Simulation summary

La6YGa2 (C2/m)
functional: DFT-r2SCAN
plasma frequency: 2.03 eV
rms Fermi velocity ⟨v_F²⟩^(1/2): 2.34 ×10⁵ m/s
ρλ: 30.6 ×10⁻¹⁶ Ω m²
lowest Drude plasma frequency: 1.48 eV
maximum plasma frequency: 2.78 eV
resistivity × MFP along the best axis: 17.6 ×10⁻¹⁶ Ω m²

RbFeScS3 (Cmcm)
functional: DFT-HSE06
calculated bandgap: 1.80 eV

Hf5RuRh4 (P4/mmm)
functional: DFT-r2SCAN
wavelength at the reflectance minimum: 470 nm
dip reflectance: 33 %

Ca4PuS5 (I4/mmm)
functional: DFT-r2SCAN
⟨q_Bader⟩(Ca): 1.51 e
⟨q_Bader⟩(Pu): 1.52 e
⟨q_Bader⟩(S): -1.51 e

NaMoTeO6 (P-31c)
functional: DFT-r2SCAN
maximum spin moment within an atomic sphere: 0.43 Bohr magnetons

C14H13N3O (P2_1)
functional: DFT-HSE06
calculated bandgap: 3.61 eV

RbZnInBr4 (P2_1/m)
functional: r2SCAN+rVV10
Rb 4p PDOS per atom integrated over occupied states: 6.0
VBM-referenced center of mass of the occupied Rb 4p partial DOS: -9.87 eV
Zn 3d PDOS per atom integrated over occupied states: 10
VBM-referenced center of mass of the occupied Zn 3d partial DOS: -6.02 eV
In 5s PDOS per atom integrated over occupied states: 2.0
VBM-referenced center of mass of the occupied In 5s partial DOS: -2.02 eV

Cu2AgAu2Ga2 (C2/m)
functional: DFT-r2SCAN
ε_2 at 0.5 eV excluding the intraband (Drude) term: 81
ε_2 at 0.75 eV excluding the intraband (Drude) term: 63
ε_2 at 1 eV excluding the intraband (Drude) term: 53
ε_2 at 1.25 eV excluding the intraband (Drude) term: 36
ε_2 at 1.5 eV excluding the intraband (Drude) term: 26
ε_2 at 2 eV excluding the intraband (Drude) term: 13

ordered TiSe0.5S1.5 (R-3m)
functional: r2SCAN+rVV10
percentage of solar radiation absorbed by an opaque slab: 61 %
daylight transmission at 10 nm thickness: 42 %
hyperbolic window width: 0.00 eV
mean ε2 over 800–2500 nm (interband only, no Drude term): 9.6

K2MnTe2 (Ibam)
functional: r2SCAN+SOC
magnetocrystalline anisotropy constant: 0.044 MJ/m³
MAE: 0.049 meV per magnetic atom

Sr3Ag2Zn2P4 (P-3m1)
functional: DFT-r2SCAN
E_form: -0.84 eV per atom

BaAuIn2Ge (I4mm)
functional: DFT-r2SCAN
remark: metallic, and in good metals electrons carry most of the heat
κ_el at 300 K from the Wiedemann–Franz relation: 32 W/m-K
bulk-to-shear modulus ratio: 2.14
speed of longitudinal sound waves: 3.35 km s⁻¹
transverse sound velocity: 1.80 km s⁻¹
average acoustic velocity: 2.01 km s⁻¹
Debye temperature (Θ_D): 202 K
minimum phonon thermal conductivity: 0.44 W/m-K

K2AgZnBr5 (Cmc2_1)
functional: r2SCAN+rVV10
shortest Zn–Br distance: 2.40 Å
shortest Ag–Br distance: 2.69 Å
shortest K–Br distance: 3.19 Å

AmWO4 (C2/c)
functional: r2SCAN+U
mean atomic volume: 13.0 Å³/atom

Rb4RhO5 (I4)
functional: r2SCAN shifted to the HSE06 gap
calculated absorption onset energy minus bandgap: 0.03 eV
lowest photon energy with direct absorption coefficient α_dir ≥ 10 μm⁻¹: 2.25 eV
α at 589 nm (direct transitions only): 0.00 per μm
ideal PCE at 0.5 μm absorber thickness (direct transitions only): 18.4 %

Sc4FeRh5 (P4/mmm)
functional: DFT-r2SCAN
logarithmic volume derivative of the magnetic moment: 0.53
bulk modulus of elasticity: 157 GPa